Computed values

DFT (r2SCAN) predicts that the In_Y-V_Y complex in cubic Y2O3 (Ia-3) (at the global minimum of its migration energy profile) (remark: a rival form or path lies close; an unsure charge correction; not checked against measurements) has a defect relaxation volume in charge state -3 at EF = E_VBM of 9.4 Å^3 and a relaxation volume in charge state -3 with the Fermi level at the conduction band minimum of -3.7 Å^3.
hybrid DFT (HSE06) predicts that the N_O-Y_Hf complex in o-HfO2 (Pca21) (ground-state structure at each charge state q) (remark: not checked against measurements) has a defect relaxation volume in charge state +1 at EF = E_VBM of 11.7 Å^3 and a relaxation volume in charge state +1 with the Fermi level at the conduction band minimum of 13.1 Å^3.
DFT (r2SCAN) gives Fe_Al in rhombohedral LaAlO3 (ground-state structure at each charge state q) (remark: rough, as the host's stress is far from linear; not checked against measurements) a relaxation volume of the defect with charge 0 of 6.7 Å^3.
hybrid DFT (HSE06) predicts that Co_i in alpha-Al2O3 (R-3c) (at the global minimum of its migration energy profile) (remark: not checked against measurements) has a defect relaxation volume in charge state +3 at EF = E_VBM of 12.6 Å^3 and a relaxation volume in charge state +3 with the Fermi level at the conduction band minimum of 37.2 Å^3.